Simulation summary

| Formula | Theory | Remark | Co–O distance in the transition state, breaking bond [Å] | net adsorbate charge at the transition state from Bader analysis [e] | ZPE correction to the forward barrier [eV] |
|---|---|---|---|---|---|
| scission of surface-bound Co(CO)3(NO) into surface-bound Co(CO)3 and NO on the Co/Si termination of CoSi2(110) | rev-vdW-DF2 | the saddle has no imaginary mode on a rigid slab; it probably has a faster way to split | 2.60 | -1.83 | -0.01 |